Simulation summary

When the gas-phase dissociative ionization e⁻ + Ru(CO)4(PH3) → Ru(CO)4⁺ + PH3 + 2 e⁻ is calculated with B2GP-PLYP-D3(BJ)//ωB97X-D3(BJ) (remark: not checked against measurements), the thermochemical threshold energy at 0 K is 9.19 eV.

When Na(i)-Zn(Si) in Si (charge -1, atom: Na with 1 Zn at 2.46 Å and 9 Si at 2.54 to 2.81 Å, part of the defect) is calculated with PBEsol ΔSCF on r2SCAN geometries (remark: such values missed their lab check, which had only other elements; one k-point can split like atoms by about 0.3 eV), the core-level Na 1s binding-energy shift (relative to interstitial Na at charge +1) is -1.02 eV.

We ran transition-state theory on r2SCAN+rVV10 on RuO4 adsorbed on a full inhibitor layer of trimethoxy(phenyl)silane (bound by SiPh(OMe)3 + H* → SiC8H11O2* + CH4O; 2.1 per nm²), less one molecule per cell, on amorphous SiO2 with 4.1×10¹⁴ OH/cm² (1.45 nm² periodic slab, gas held at 10 Pa) (remark: not checked against measurements; one patch of a glass that a learned potential made; the reference layer relaxed to a lower form; the slab has a lower form; with estimated vibrations) and found that its log10 of the equilibrium fractional coverage by the intact molecule, ignoring reactions (250 °C) is -6.5.

When the prereaction complex for gas-phase formation of PtH(OH)Cl2(CO) from PtCl2(CO) and H2O by oxidative addition (OA) (calculated as a singlet) is calculated with ωB97M-V//ωB97X-D3(BJ) (remark: not checked against measurements), the enthalpy at 298 K relative to the separated reactants is -138.5 kJ/mol.

We ran r2SCAN+rVV10 on hexagonal wurtzite Al0.75Sc0.25N having Ca on 6.25% of its cation sites and compensating vacancies on 2.08% of its N sites (zero pressure, one Al33Sc12Ca3N47 SQS, single-domain state) (remark: this method missed its lab check) and found that its piezoelectric constant d33 is 20.0 pm/V, its piezoelectric constant d31 is -7.0 pm/V, its piezoelectric constant d15 is -3.4 pm/V and its piezoelectric constant d33,f of a clamped film (along c) is 12.36 pm/V.

When the elementary step CHOH* → HCO* + H* at the Co/Si-terminated (110) surface of CoSi2 is calculated with optB88-vdW//rev-vdW-DF2 (remark: the same calculation in rev-vdW-DF2 missed its lab check), the activation barrier from the adsorbed reactant is 0.60 eV.

When electron-induced heterolytic cleavage of gas-phase GaS into the Ga cation and the S anion is calculated with ωB97M-V//ωB97X-D3(BJ) (remark: not checked against measurements), the thermochemical threshold energy at 0 K is 7.29 eV.

We ran ωB97M-V//ωB97X-D3(BJ) on gaseous NbOCl (name: chlorooxoniobium) (remark: the singlet is spin-contaminated, so the true gap is probably about twice this) and found that its electronic energy of the singlet relative to the triplet is 0.28 eV.

When an O atom (bonded to 1 H at 0.97 Å, 1 Si at 1.65 Å and 1 In at 2.30 Å; bonded to the added H; 1.0 Å into the amorphous SiO2 from the interface) at interstitial H (charge +1; 1.8 Å into the amorphous SiO2 from the interface) in a stack of amorphous SiO2 on amorphous InGaZnO4 is calculated with r2SCAN ΔSCF on HSE06 geometries (remark: atoms' shifts narrowly missed their lab check; one small model of the interface; includes a wider rearrangement of the stack), the core-level O 1s binding-energy shift (relative to the same atom without the defect) is 3.12 eV.

We ran ωB97M(2) with measured sublimation enthalpies and rev-vdW-DF2's formation energy of the solid on the reaction Ru(acac)3(g) + 1/3 Si3H8(g) → RuSi(s) + 17/6 CH3CHO(g) + 37/12 C2H4(g) + 19/6 CO(g) (acac: acetylacetonate) (remark: the same calculation in ωB97M-V missed its lab check) and found that its reaction enthalpy at 298 K is 2.90 eV.

When gaseous AlMe2(CH2Ph) (name: (benzyl)dimethylaluminium) is calculated with ωB97M-V//ωB97X-D3(BJ), the C 2p share of the orbital emptied by vertical ionization is 90 % and the root-mean-square radius of the orbital emptied by vertical ionization is 2.2 Å.

We ran LAK on r2SCAN geometries on Fd-3m Ge_(1−x)Sn_x with x = 0.781% (3.4×10²⁰ substitutional Sn atoms per cm³) (neutral dopants in a periodic supercell, undoped r2SCAN lattice parameters, without SOC, CBM taken at L) (remark: not checked against measurements) and found that its number of free carriers per dopant in the host's bands is 0.00.